DFT results

the gas-phase reaction Ru(CO)4(thf) → Ru(CO)4 + THF (thf: tetrahydrofuran) was studied in PBE0-D3(BJ), where its interatomic distance from ruthenium to the oxygen atom of the leaving ligand in the reactant equals 2.191 angstrom, its total Wiberg-Mayer bond order to the leaving ligand equals 0.22, its reciprocal of the compliance constant of the bond that breaks equals 119 N/m, its sum of Bader atomic charges over the leaving ligand in the reactant equals 0.09 e and its electronic dissociation energy to unrelaxed fragments equals 133 kJ/mol. Within r2SCAN-D4//ωB97X-D3(BJ), the gas-phase ion-pair formation e⁻ + Al(OiPr) → Al⁺ + OiPr⁻ + e⁻ (remark: not checked against measurements) is found to have a thermochemical reaction threshold ΔE(0 K) of 9.37 eV. Within B3LYP-D4/C-PCM, the fourth transition state in the aqueous cleavage of the Si-N bond of SiH(NH2)2-NHSiH3 (a cluster model of hydrogen-rich nitride or polysilazane) by HF with H3O⁺ (3 further explicit waters, etchant at 1 mol/L, its parts already together, associative path; at this point: Si-N breaks) is found to have a Si-N bond distance (bond to the leaving group) of 2.721 angstrom and an abs(ν_imag) of 85 cm^-1. Within RPBE on rescaled r2SCAN geometries, a free-standing 0.43 nm thick (0001) film of WC (P-6m2) (3 atomic layers, both faces W-terminated) is found to have a density of states at the Fermi level of 0.245 states/(eV atom). Within r2SCAN, V_O-V_Si in α-quartz SiO2 (N↑ − N↓ equivalent to 0 μB at q = +2 and 1 μB at q = +1, higher-lying local minimum at q = +2) (remark: a lower electronic state was found; it has rearranged away from the named sites; one charge is never the lowest (negative U); an unsure charge correction; other motions may carry the capture; the carrier changes its orbital on the way; one vibration describes it poorly; less sure for a partly filled level; one charge would lose its carrier to a band; from an extrapolated curve; such barriers missed their lab check, and real ones can be far lower) is found to have a Marcus barrier for electron capture in charge state +2 of 0.81 eV. Within PBEsol, HfO2:Mg (6.25 cat%) in the monoclinic P21/c phase with compensating V_O on 3.12% of sites (Hf30Mg2O62 SQS supercell, one configuration, matched to the polar phase's (111) plane at +2% biaxial strain, own lowest-energy orientation) (remark: not checked against measurements) is found to have a mean static relative permittivity at constant strain of 19.3, a static εzz at fixed strain, z along the film normal, the long axis at about 55° and the twofold axis at about 55° to z, and z within the obtuse angle of 18.8, a ⟨ε∞⟩ of 4.94, a smallest principal static relative permittivity, strain-clamped of 16.2, an intermediate principal component of the static permittivity tensor (clamped) of 19.5 and a maximum principal value of the clamped static dielectric tensor (constant strain) of 22.1. Within rev-vdW-DF2, one As dopant at a first-layer W lattice site of the W(100) slab (remark: metastable, as the impurity lies lower away from the site) is found to have a Δz of As from the topmost clean-surface atoms (positive outward) of 0.03 angstrom, an off-center displacement of As of 0.22 angstrom, a d_min(As–W) of 2.70 angstrom, a q_Bader(As) of -0.58 e and a maximum atomic displacement d_max in the host of 0.30 angstrom. Within RPBE, Nb at the Σ9 (221)[1-10] symmetric tilt grain boundary in bcc Mo (one solute atom per 0.89 nm²) (remark: only its sign in r2SCAN was checked against measurements) is found to have an effect of solute on work of separation, per solute atom, Rice-Wang (positive = cohesion-enhancing, negative = embrittling), ground-state solute site on either fracture surface of 0.28 eV. Within r2SCAN+rVV10, the reaction La-O + HF → La-F + H-O of one molecule with one La-O bond in non-crystalline LaAlO3 (one representative site: d(La–O) = 2.5 Å, attacked La neighbors 8 O, leaving O neighbors 1 Al + 3 La, ∠La–O–X = 92°, 98°, 104° from this bond) (remark: this method missed its lab check on reaction energies; a learned potential made the glass; other bonds change too; the search is unsure in glasses with a metal; the molecule falls apart with no barrier) is found to have a ΔE_rxn (vs. free molecule + empty glass, negative = favourable) of -1.15 eV. Within r2SCAN+rVV10, monoclinic (P21/c) ZrO2 with Y on 6.25% of the cation sites, Ce on 3.12% of the cation sites and compensating vacancies on 1.56% of the O sites (stress-free, one quasi-random Zr29Y2CeO63 cell) (remark: not checked against measurements) is found to have a ⟨ε∞⟩ of 4.88. C_N-H_i in sinoite (Si2N2O) (charge -1, spin 1/2, about C1 symmetry, nucleus: N with 3 Si at 1.68 to 1.74 Å, 2.27 Å from the atom with the most spin) was studied in HSE06 (remark: this charge is never the stable one), where its l = 1 component of the spin population in the atom's PAW sphere equals 0.018 electrons. The In_B defect in zinc-blende BP (charge state 0, 1×10²⁰ defects per cm³) was studied in r2SCAN + T-matrix and Boltzmann transport (remark: this method missed its lab check), where its phonon thermal conductivity at 300 K with the defect's mass mismatch but unchanged force constants equals 139 W/(m·K) and its κL (300 K, defect IFC perturbation only) equals 242 W/(m·K).